First-principles data

With DFT-PBEsol, we obtain for a neutral missing Ti atom (Va_Ti) in Ti2V11 (R-3m) (supercell size: 52 atoms, chemical potential limit: V-rich) an E_form of 3.98 eV.